Simulation summary

Crystal; System; Functional; Remark; Result
Pt(MeCp)Me3 adsorbed on GaN(0001), with OH on three in four of the top Ga atoms and H2O on the rest; coverage 0.95 per nm², intact; r2SCAN+rVV10; "not checked against measurements; the slab has an unscreened polarization field; the surface is metastable, as it has a lower form"; adsorption energy E_ads (negative = exothermic) -0.66 eV
SiMe3(NMe2) adsorbed on β-Si3N4(0001) with 6.0 Cl and 6.0 NH per nm²; intact molecule, surface coverage 0.67 nm^-2; r2SCAN+rVV10; not checked against measurements; adsorption energy E_ads (negative = exothermic) -0.41 eV
OH on fluorinated m-ZrO2(001) (7.5 bridging F/nm²); intact molecule, surface coverage 0.93 nm^-2; ωB97M-V//r2SCAN+rVV10; not checked against measurements; adsorption energy E_ads (negative = exothermic) -0.97 eV
MoI4 on Si-terminated Mo3Si(110) with 17.7 Mo atoms per nm² preadsorbed; 1.35 nm² of surface per periodic cell; rev-vdW-DF2; "this method missed its lab check on clean surfaces; an adsorbed state may be short-lived; it may split as it lands"; E_ads (negative if bound) -7.34 eV
Cl adatom on Si-terminated TaSi2(10-12) at an Cl precoverage of 7.9 nm⁻²; 1.53 nm² of surface per periodic cell; r2SCAN+rVV10//rev-vdW-DF2; "the same calculation in rev-vdW-DF2 missed its lab check on clean surfaces; the surface itself rearranges; the layer rearranges into a lower form than its reference; the layer has a lower arrangement that the search missed; may include a further rebuilding of the surface"; "E_ads (negative if bound) -2.87 eV; change in adsorbate binding energy from the clean surface (positive = weakened, negative = strengthened) 0.85 eV"
Ru(C6H6)(chd) adsorbed on Ru(10-15) precovered with 1.2 chd per nm²; 1.69 nm² cell, chd: 1,3-cyclohexadiene; r2SCAN+rVV10//rev-vdW-DF2; "the same calculation in rev-vdW-DF2 missed its lab check on clean surfaces; an adsorbate's ring lies on the surface, and has nearly left its metal"; E_ads (negative if bound) -3.75 eV
BCl3 adsorbate on bixbyite In2O3(111) bearing 10.1 F per nm² from fluorination; intact molecule, surface coverage 0.56 nm^-2; RPBE-D3//r2SCAN+rVV10; "not checked against measurements; one of several forms of this termination; a bond of the surface opens"; adsorption energy E_ads (negative = exothermic) -1.10 eV
NO adsorbed on Ir(111) with a precoverage of 2.9 PF3 nm⁻²; 1.03 nm² of surface per periodic cell; RPBE//rev-vdW-DF2; the same calculation in rev-vdW-DF2 missed its lab check on clean surfaces; "E_ads (negative if bound) -1.49 eV; change in adsorbate binding energy from the clean surface (positive = weakened, negative = strengthened) 0.06 eV"
NbI5 adsorbed on Si-terminated NbSi2(10-12) precovered with 6.5 CH3 per nm²; 1.53 nm² cell; r2SCAN+rVV10//rev-vdW-DF2; "the same calculation in rev-vdW-DF2 missed its lab check on clean surfaces; the surface itself rearranges; includes a transfer of charge that depends on the cell, and is probably overstated; may include a further rebuilding of the surface"; E_ads (negative if bound) -1.38 eV
CoCp(CO)2 adsorbed on Co/Si-terminated CoSi(100) precovered with 2.6 N(CH3)2 per nm²; 1.56 nm² of surface per periodic cell; RPBE//rev-vdW-DF2; "the same calculation in rev-vdW-DF2 missed its lab check on clean surfaces; an adsorbed state may be short-lived"; "E_ads (negative if bound) 0.12 eV; change in adsorbate binding energy from the clean surface (positive = weakened, negative = strengthened) 0.90 eV"
TDMAH adsorbed on clean Ni(100); intact molecule, surface coverage 1.04 nm^-2; vdW-DF2; the same calculation in r2SCAN+rVV10 missed its lab check; adsorption energy E_ads (negative = exothermic) -1.62 eV
Ru(acac)3 adsorbed on amorphous HfO2 with 6.7 OH per nm²; intact molecule, surface coverage 0.42 nm^-2; RPBE-D3//r2SCAN+rVV10; "not checked against measurements; partly dissociated, with a bond stretched by over 18%; one small patch, and a learned potential made the glass"; adsorption energy E_ads (negative = exothermic) -1.34 eV
Mo(PF3)6 adsorbed on Mo(110) with a precoverage of 1.7 PF3 nm⁻²; 1.75 nm² of surface per periodic cell; optB88-vdW//rev-vdW-DF2; the same calculation in rev-vdW-DF2 missed its lab check on clean surfaces; "E_ads (negative if bound) -0.93 eV; change in adsorbate binding energy from the clean surface (positive = weakened, negative = strengthened) -0.28 eV"
Rh(CH2CHCH2)3 on O/Rh(211) at an O precoverage of 7.9 atoms/nm²; 1.78 nm² of surface per periodic cell; rev-vdW-DF2; this method missed its lab check on clean surfaces; E_ads (negative if bound) -1.94 eV
Al(CH3CH(CH2)CH3)3 adsorbed on Al-terminated RuAl(100) precovered with 1.9 acac per nm²; 1.61 nm² cell, acac: acetylacetonate; r2SCAN+rVV10//rev-vdW-DF2; the same calculation in rev-vdW-DF2 missed its lab check on clean surfaces; E_ads (negative if bound) -1.74 eV
Cl adatom on Al/Co-terminated CoAl(110) at an initial Co adatom coverage of 17.6 nm⁻²; 0.91 nm² of surface per periodic cell; optB88-vdW//rev-vdW-DF2; the same calculation in rev-vdW-DF2 missed its lab check on clean surfaces; "E_ads (negative if bound) -4.01 eV; change in adsorbate binding energy from the clean surface (positive = weakened, negative = strengthened) -0.26 eV"